Li5O4Y (P2/m, no. 10)
functional: r²SCAN
ΔE(VB1–VB2): 0.06 eV

CdMg2O3 (P-3m1, no. 164)
functional: r²SCAN
ΔE(VB1–VB2): 0.00 eV

F6PRb (R-3m, no. 166)
functional: r²SCAN
ΔE(VB1–VB2): 0.00 eV

CsGeS4Tb (P2_1, no. 4)
functional: r²SCAN+rVV10
ΔE(VB1–VB2): 0.03 eV

stannite-type CdCu2SnTe4
functional: r²SCAN+rVV10
ΔE(VB1–VB2): 0.00 eV

Cu2S (R-3m, no. 166)
functional: r²SCAN
ΔE(VB1–VB2): 0.00 eV

AsSr (P-6m2, no. 187)
functional: r²SCAN+rVV10
ΔE(VB1–VB2): 0.00 eV

AlAsFNaO4 (C2/c, no. 15)
functional: r²SCAN
ΔE(VB1–VB2): 0.22 eV

Ca3GeBr2 (Immm)
functional: r²SCAN+rVV10
ΔE(VB1–VB2): 0.95 eV

C11H12ClN (P2_1, no. 4)
functional: r²SCAN+rVV10
ΔE(VB1–VB2): 0.06 eV

InLaMgTe3 (Cmcm, no. 63)
functional: r²SCAN+rVV10
ΔE(VB1–VB2): 0.27 eV

CeHP (P6_3/mmc, no. 194)
functional: r²SCAN
ΔE(VB1–VB2): 0.59 eV

C13H10CdCl2N6 (P-1, no. 2)
functional: r²SCAN+rVV10
ΔE(VB1–VB2): 0.00 eV

B3O6Tb (C2/c, no. 15)
functional: r²SCAN
ΔE(VB1–VB2): 0.10 eV

CsTi3O(PO4)(P2O7)2 (Cm)
functional: r²SCAN
ΔE(VB1–VB2): 0.05 eV

Bi3AuS5 (C2/m)
functional: r²SCAN+rVV10
ΔE(VB1–VB2): 0.89 eV